Calculated properties

With r2SCAN, we obtain for orthorhombic Gd3SnO [#62] a magnetic moment of 4.76 μB per atom.
Calculations on rhombohedral Mg2MnWO6 [#146] with r2SCAN+U, quasi-harmonic to first order yield a mean linear thermal expansion at 300 K by r2SCAN+U of 10.0 10⁻⁶/K, a mean linear thermal expansion from 300 to 1000 K by r2SCAN+U of 11.7 10⁻⁶/K, a mean Grüneisen parameter at 300 K by r2SCAN+U of 1.50 and a thermal pressure coefficient at 300 K by r2SCAN+U of 4.27 MPa/K.
Calculations on monoclinic CsAsTe2 [#15] with HSE06 yield a computed band gap of 1.18 eV.
With r2SCAN+D4, we obtain for trigonal LaSiBr [#164] a density of 4.90 g/cm³, an energy above competing phases of -7 meV/atom and a states at Fermi level of 0.28 per eV per atom.